Computed values

Q: What does r²SCAN give for GaAlN2 (R3m) (at 6 GPa)?
A: The V/N is 10.6 Å3/atom.

Q: What does LDA give for BaRu2BP (I4mm)?
A: The V/N is 17.9 Å3/atom.

Q: What does PBEsol give for Zr4TiCu (P4/mmm)?
A: The K_0 is 107 GPa.

Q: What does HSE06 give for Ge2 Hf1 O8 Ti1 (I-4, tetragonal) (lattice parameters set to HfZrGe2O8 values)?
A: The calculated band gap is 4.10 eV.